DFT results

## the reaction SiH2Cl2* → SiHCl2* + H* on Si-terminated CoSi2(111) precovered with 5.4 SiCl per nm², 1.12 nm² cell
RPBE//rev-vdW-DF2 results
ETS − E(separately adsorbed products): 0.97 eV
transition-state energy relative to the gas-phase reactant: 1.34 eV

## the reaction CCHCHCHC* → CHCHCHC* + C* on Rh(111) precovered with 4.0 N per nm², 1.01 nm² cell
rev-vdW-DF2 results
remark: this method missed its lab check on clean surfaces' barriers; the layer rearranges into a higher form than its reference, and a lower one may exist
ETS − E(separately adsorbed products): 0.77 eV

## HCOOH* dissociation to CHOH* and O* on the Ru(0001) surface with 1.9 preadsorbed EtCp ligands per nm², 1.59 nm² cell
RPBE//rev-vdW-DF2 results
remark: an adsorbed state may be short-lived
ETS − E(separately adsorbed products): 0.92 eV

## the reaction SiClF* → SiCl* + F* on Si-terminated C54-TiSi2(111) precovered with 17.6 Si per nm², 1.36 nm² cell
RPBE//rev-vdW-DF2 results
remark: the surface itself rearranges; the layer rearranges into a lower form than its reference; an adsorbed state may be short-lived; the layer has a lower arrangement that the search missed; the search may have missed a lower arrangement of the layer
ETS − E(separately adsorbed products): 0.82 eV

## BH* dissociation into B* and H* on F-covered Ir(211) (14.6 F atoms nm⁻²), 1.09 nm² cell
r²SCAN+rVV10//rev-vdW-DF2 results
remark: the same calculation in rev-vdW-DF2 missed its lab check on clean surfaces' barriers; the layer rearranges into a higher form than its reference, and a lower one may exist; an adsorbed state may be short-lived; the layer has a lower arrangement that the search missed; the layer rearranges into a lower form than its reference; the products may have a lower form, or attract
ETS − E(separately adsorbed products): 0.36 eV

## MoO2(ads) → MoO(ads) + O(ads) on Mo(110) at an O precoverage of 10.7 nm⁻², 1.12 nm² cell
rev-vdW-DF2 results
remark: this method missed its lab check on clean surfaces' barriers; the layer rearranges into a higher form than its reference, and a lower one may exist; an adsorbed state may be short-lived; the layer has a lower arrangement that the search missed; the barrier may be too high, as the path starts above the reactants' lowest state; the saddle has no imaginary mode on a rigid slab; the barrier may be too low, as DFT didn't follow the whole path
ETS − E(separately adsorbed products): 1.54 eV

## reaction CuCl* + Al* → AlCl* + Cu* on Al-terminated θ-CuAl2(001) precovered with 15.7 Al per nm², 1.46 nm² cell
r²SCAN+rVV10//rev-vdW-DF2 results
remark: the same calculation in rev-vdW-DF2 missed its lab check on clean surfaces' barriers; the surface itself rearranges; an adsorbed state may be short-lived; the barrier may be too low, as DFT didn't follow the whole path; only an estimate, as no saddle converged
ETS − E(separately adsorbed products): 0.86 eV

## reaction Co(cyclo[CCHCHCHCH])* → Co* + cyclo[CCHCHCHCH]* on Co/Si-terminated CoSi(100) precovered with 15.4 Si per nm², 1.17 nm² cell
rev-vdW-DF2 results
remark: this method missed its lab check on clean surfaces' barriers; the surface itself rearranges; the layer rearranges into a higher form than its reference, and a lower one may exist; the barrier may be too high, as the path starts above the reactants' lowest state; the saddle has no imaginary mode on a rigid slab
ETS − E(separately adsorbed products): 2.34 eV

## SiHCl3(a) → SiCl3(a) + H(a) on Si-terminated t-MoSi2(112) predosed to a coverage of 12.1 O atoms/nm², 1.24 nm² cell
rev-vdW-DF2 results
remark: this method missed its lab check on clean surfaces' barriers; the surface itself rearranges; the layer rearranges into a lower form than its reference; the layer has a lower arrangement that the search missed; may include a further rebuilding of the surface; only an estimate, as no saddle converged
ETS − E(separately adsorbed products): 1.29 eV

## reaction HI* → H* + I* on Al/Ni-terminated NiAl(110) precovered with 10.7 O per nm², 0.94 nm² cell
RPBE//rev-vdW-DF2 results
remark: the surface itself rearranges; the saddle is mainly another motion than the bond's breaking
ETS − E(separately adsorbed products): 1.15 eV

## the reaction ScBr* → Sc* + Br* on Al/Sc-terminated Al3Sc(111) precovered with 12.1 N per nm², 1.16 nm² cell
optB88-vdW//rev-vdW-DF2 results
remark: the same calculation in rev-vdW-DF2 missed its lab check on clean surfaces' barriers; the surface itself rearranges; the layer rearranges into a higher form than its reference, and a lower one may exist; the layer rearranges into a lower form than its reference; an adsorbed state may be short-lived; the layer has a lower arrangement that the search missed; the barrier may be too high, as the path starts above the reactants' lowest state; the saddle has no imaginary mode on a rigid slab; may include a further rebuilding of the surface
ETS − E(separately adsorbed products): 0.71 eV